Calculated properties

hafnium silicate (space group #141), point defect Ni_{Si}
functional: G0W0 from r2SCAN + r2SCAN relaxation energies
remark: less sure for a partly filled d or f shell; a lower state may be missing; an unsure finite-size correction; the carriers may be the host's own; a charge may not be stable; the host's gap may be too narrow; a doubtful quasiparticle; not converged with the cell's size; not checked against measurements
transition level ε(3-/4-) measured from the VBM: 7.46 eV

(001)-oriented monoclinic HfO2 after surface hydroxylation (7.6 × 10¹⁴ OH/cm² in bridging sites), C atom (bonded to 3 H and C; 2.5 Å above the adsorbate-free surface's top heavy atom) of intact adsorbed acetylacetone (enol), adsorption density 0.95 nm⁻²
functional: r2SCAN on r2SCAN+rVV10 geometries
remark: at best metastable, as a reacted form is lower
C Bader charge (ground state): -0.01 e
C Bader charge (core-hole state, incl. hole charge): -1.14 e
gain in QTAIM electron population of the adsorbate due to the core hole (exaggerates the charge transfer): 0.10

Si0.5Ge0.5(100)-(2×1) with the dangling bond of every dimer atom saturated by one Cl, surface Cl atom (bonded to Al of the adsorbate; 0.4 Å below the adsorbate-free surface's top heavy atom) beside reacted AlMe2Cl (split into CH3AlCl2 (with Cl from the slab, on Cl) and CH3 (on Si)), adsorption density 0.82 nm⁻²
functional: HSE06 ΔSCF on r2SCAN+rVV10 geometries
remark: its lab check passed, but had no case like this; one random arrangement of the alloy; other products may be lower
Cl 2p3/2 core-level binding energy (CLBE, from the surface's pre-adsorption vacuum level, aligned to one measured peak): 204.14 eV

diamond (carbon), point defect Fe_{C}, ground-state structure at each charge state q
functional: HSE06
relaxation volume of the defect with charge 0: 7.7 Å^3
biaxial strain coefficient of the formation energy, (001) plane, tensile strain positive, charge state q = 0: -401 meV/%
slope of defect formation energy vs. axial tensile strain, uniaxial stress in the [110] direction, q = 0: -198 meV/%

[Cd(C2H4NO2)(OH)(H2O)4] species in an aqueous medium, octahedral, singlet, ligand bound by 1 amine N; ligand, in any protonation state: glycinate
functional: B3LYP-D4/C-PCM with no outer waters
bond length r(O-H) at the H bearing the most positive charge: 0.971 Å
ZPVE: 465.0 kJ mol⁻¹
CN(Cd): 6

amorphous ZrSiO4, one triplet O2 molecule, at one cell's lowest site, centred 2.43 Å from the nearest atom of the undisturbed glass, closest contact O to O 2.44 Å
functional: PBE0-D3(BJ) on r2SCAN+rVV10 geometries
remark: not checked against measurements; a learned potential made the glass; the search can miss sites where the gas takes an electron or reacts
ΔE_sol (free gas → dissolved state, negative if exothermic): 0.34 eV

SiO2 (amorphous, surface OH: 4.1 nm⁻²), band of the C-C stretch of CH3 bonded to C (mixed with the N-C stretch of CH2 bonded to C and N; the lower in wavenumber of 2 such; 2 modes per cell) at the reacting site after the step O-H* + O-Hf(NEtMe)3* → (O)2Hf(NEtMe)2* + HNEtMe (earlier: Hf(NEtMe)4 binds at O-H and loses NEtMe as HNEtMe), supercell cross-section 1.5 nm²
functional: r2SCAN+rVV10
remark: not checked against measurements; one small patch, and a learned potential made the glass; the product may have lower forms
out-of-plane IR intensity per cell: 42 km/mol

the reaction RuCl(CO)3* + AlH3Cl* → RuHCl(CO)3* + AlH2Cl* on Al/Ru-terminated RuAl(110)
functional: rev-vdW-DF2
remark: this method puts whole depositions too far uphill
reaction energy with each species adsorbed separately: -0.54 eV

gas-phase ligand-exchange reaction TaH(CH3)3Cl + SiH4 → TaH2(CH3)3 + SiH3Cl
functional: PW6B95-D3(BJ)//ωB97X-D3(BJ)
remark: not checked against measurements
enthalpy change of the reaction at 298 K: 94.3 kJ mol⁻¹

AbbA-BccB-CbbC-AccA-stacked 4-layer GaSe, site order: bottom to top, uppercase = anion
functional: r2SCAN+rVV10
interlayer gap d between layers 1 and 2 from the bottom, measured between facing atomic planes: 3.307 Å
interlayer gap d between layers 2 and 3 from the bottom, measured between facing atomic planes: 3.328 Å
interlayer gap d between layers 3 and 4 from the bottom, measured between facing atomic planes: 3.307 Å

gas-phase ligand-exchange reaction HfI4 + SiH2Cl2 → HfHI3 + SiHCl2I
functional: PW6B95-D3(BJ)//ωB97X-D3(BJ)
remark: not checked against measurements; the saddle lies below the separated products
enthalpy of activation at 298 K (singlet pathway, from separated reactants): 81.2 kJ mol⁻¹

amorphous In-Ga oxide (In:Ga = 2:1), O atom (of those within 4 Å) whose 1s level changes most at an O vacancy holding one H (charge -1; with two electrons trapped on metals)
functional: r²SCAN
remark: such values missed their lab check; a learned potential made the glass; most sites may ionize in a larger cell; some sites aren't minima in HSE06; some sites include a lasting rearrangement of the glass; most sites are probably less stable than at charge +1
absolute value of C_Q(¹⁷O), averaged over 23 sites: 3.94 MHz
¹⁷O NMR quadrupolar coupling magnitude abs(C_Q), lowest of 23 sites: 1.75 MHz
¹⁷O C_Q magnitude (max of 23 sites): 5.39 MHz
1σ spread in the magnitude of C_Q(¹⁷O) across 23 sites: 1.27 MHz
mean absolute ¹⁷O NQCC (C_Q) for the 7 sites with a first coordination shell of 2 In and 1 Ga: 4.47 MHz
mean absolute ¹⁷O NQCC (C_Q) for the 3 sites with a first coordination shell of 2 In and 2 Ga: 3.74 MHz

CHCC(a) → CCC(a) + H(a) on the Si-terminated (110) face of Mo5Si3
functional: optB88-vdW//rev-vdW-DF2
remark: the same calculation in rev-vdW-DF2 missed its lab check
activation energy (Ea) relative to the adsorbed reactant state: 1.12 eV

boron arsenide (space group #216), Ge_B substitutional defect at a 90° Shockley partial with B core, Burgers vector 1/6⟨112⟩, line along ⟨110⟩, glide plane (111), core structure: glide set, with the double-period reconstruction, one defect per 13.5 Å of line
functional: dielectric-dependent r2SCAN hybrid on r2SCAN geometries
remark: the same calculation in r2SCAN missed its lab check in Si; includes the potential of a charged line, which depends on the cell
defect–dislocation interaction energy at defect charge q = +1, with attraction counted as positive: 1.60 eV

gas-phase protolysis Co(acac)2 + (CH3)2NNH2 → Co(CH3N(CH3)NH)(acac) + Hacac, Hacac: acetylacetone (enol), acac: acetylacetonate
functional: collision-limit rate theory on r2SCAN-D4//ωB97X-D3(BJ)
remark: the same calculation in ωB97M-V missed its lab check on rates; no saddle was found, and the real rate may be far lower; a ground state's spin is unsure
log10 of an upper limit on the rate constant (cm³ molecule⁻¹ s⁻¹) at 100 °C in the high-pressure limit: -25.1
log10 of an upper limit on the rate constant (cm³ molecule⁻¹ s⁻¹) at 200 °C in the high-pressure limit: -21.4
log10 of an upper limit on the rate constant (cm³ molecule⁻¹ s⁻¹) at 300 °C in the high-pressure limit: -19.1
log10 of an upper limit on the rate constant (cm³ molecule⁻¹ s⁻¹) at 400 °C in the high-pressure limit: -17.4

Zn2SnO4 (P4122) with Sb replacing 12.5% of the Zn atoms, i.e. 3.1×10²¹ Sb atoms per cm³, periodically repeated neutral dopants, site with 4 O neighbors and point symmetry 2, r2SCAN lattice constants of the pristine host, no SOC
functional: r²SCAN
remark: not checked against measurements; its carriers are neither clearly free nor bound
ΔE on doping of the lowest split VBM level: -0.236 eV
share of the valence-band-edge spectral weight in the lowest split level: 24 %
change in energy with doping of the next-to-lowest level arising from valence band edge splitting: -0.177 eV
spectral weight in the next-to-lowest level arising from valence band edge splitting: 7 %
ΔEVB of the third-lowest split valence band edge level on doping: -0.013 eV
spectral weight of the third-lowest VBM-derived level: 11 %